First-principles data

At the GW (G₀W₀@r2SCAN) level, BiCd2O6Sb (No. 148) shows a computed lowest direct band-gap energy E_dir of 3.189 eV and a median photon energy of the optical transitions of 7.893 eV. At the HLE17 level, Hg5Se2Te3 (Immm) shows an average DOS within approximately ±0.2 eV of the Fermi level of 0.540 states/eV per atom. At the MS2 level, lakargiite (CaO3Zr) (P = 12 GPa) shows a computed lowest direct band-gap energy E_dir of 4.503 eV. According to GGA-PBEsol, Ag3Au3In2 (C2) (+1% biaxial strain in the (001) plane) has a volume per atom of 18 Å3/atom.